First-principles data

compound; case; method; remark; result
amorphous TiO2 film surface with an areal OH density of 4.1/nm²; (2,4-dimethylpentadienyl)(ethylcyclopentadienyl)ruthenium adsorbed, 1.46 nm² periodic slab, gas held at 10 Pa; transition-state theory on r2SCAN+rVV10; "not checked against measurements; one patch of a glass that a learned potential made"; log10 θ_mol,eq (fractional, non-reactive) at 250 °C -1.4
reaction Ru(Me-amd)2(CO)2* + H* → Ru(Me-amd)(CO)2* + HMe-amd* on Ru(10-15); HMe-amd: N,N'-dimethylacetamidine, Me-amd: N,N'-dimethylacetamidinate; optB88-vdW//rev-vdW-DF2; this method puts whole depositions too far uphill; ΔE of reaction with adsorbates at infinite separation -1.11 eV